Simulation summary

When gaseous Pd(CO)3 is calculated with PBE0-D3(BJ), the Pd-C bond length (central atom to ligand) is 1.966 Å, the intrinsic atomic orbital partial charge on the central palladium is 0.37 e and the Bader charge of the central Pd atom is 0.28 e.
When the aqueous SiH<sub>3</sub>-SnH<sub>3</sub> + F⁻ reaction (Si–Sn cleavage, SiGeSn cluster model) (1 M etchant, 3 more waters treated explicitly, associative channel) is calculated with r²SCAN-D4/SMD//B3LYP-D4 (remark: this method missed its lab check), the Gibbs free energy barrier at 25 °C (largest rise from the reactants or any preceding minimum) is 54.5 kJ/mol and the decadic logarithm of the Eyring–Polanyi rate per bond in s⁻¹ at 25 °C with etchant at 1 mol dm⁻³ is 3.2.